First-principles data

crystal & space group & system & theory & theoretical band gap [eV] & measured \\
\hline
tetragonal Nb$_4$V$_{12}$SiB$_9$ & #124 & - & r2SCAN & 0.00 & - \\
triclinic Ta$_7$C & #2 & - & r2SCAN & 0.00 & - \\
AlCO2N & C2/c & - & r2SCAN & 4.22 & - \\
Ti5CrB9 & Cmcm & - & r2SCAN & 0.00 & - \\
triclinic Sc$_9$C$_2$S$_8$ & #2 & no spin & r2SCAN & 0.00 & - \\
trigonal V$_2$O$_5$ (vanadium pentoxide) & #150 & - & GW (G₀W₀@r2SCAN) & 3.98 & V2O5 (orthorhombic, Pmmn): optical gap = 2.2 eV (single crystal, optical absorption edge) \\
Pd9Te & Cmmm & - & r2SCAN & 0.00 & - \\
hexagonal AlAsO$_4$ (aluminum arsenate) & #190 & - & HSE06 & 5.82 & - \\